GLLB-SC run on SnZn2S3 [P3m1] finished: direction-averaged hole mass mh (harmonic mean) = 0.567 m0
rigid-ion Morse (force field) run on ZnSnO3 [R32, #155] finished: average volume per atom = 11.1 Å³/atom
r2SCAN+D3(BJ) run on ordered AlSe0.75S0.25 [Cm, #8] finished: direction-averaged hole mass mh (harmonic mean) = 0.553 m0
HSE06 run on rutile TiO2, ε_biax = +3% in the (110) plane, all other strains zero finished: computed lowest direct bandgap = 3.330 eV [lab value: unstrained TiO2 (rutile, P42/mnm): smallest direct gap 3.2 eV]
PBEsol run on SiSn [P63mc] finished: unit-cell parameter a = 4.237 Å, unit-cell parameter c = 20.78 Å, volumetric mass density = 4.525 g/cc, average distance from each atom to its closest neighbor = 2.593 Å, shortest Si–X distance (X in the first shell) = 2.591 Å, first-shell Si bond distance (max.) = 2.610 Å
PBE run on Sc2GaN3 [C2/m, #12] finished: volumetric mass density = 5.076 g/cc, average distance from each atom to its closest neighbor = 2.189 Å, unit-cell parameter a = 16.18 Å, lattice parameter b = 3.142 Å, unit-cell parameter c = 5.456 Å, conventional unit-cell parameter β = 108.0 deg
PBEsol run on Zr2Ga [I4/mcm] finished: lowest zone-center optical phonon frequency (negative if imaginary) = 84.28 cm^-1
EAM (force field) run on PtCu5 [P-3m1, #164] finished: average volume per atom = 12.2 Å³/atom
PBEsol run on LiMg6GaO8 [P4/mmm, #123] finished: average volume per atom = 9.3 Å³/atom
PBEsol run on PdZnP4 [Pc, #7] finished: unit-cell parameter a = 5.945 Å, lattice parameter b = 4.849 Å, unit-cell parameter c = 7.573 Å, volumetric mass density = 4.885 g/cc, average distance from each atom to its closest neighbor = 2.254 Å, conventional unit-cell parameter β = 112.9 deg
PET-MAD-S 1.6 (machine-learned potential) run on CdGeNBi [P3m1] finished: average volume per atom = 23.3 Å³/atom
r2SCAN run on In2GaN2As [Imm2, #44] (remark: without LO-TO splitting) finished: highest Γ-point phonon frequency = 571 cm^-1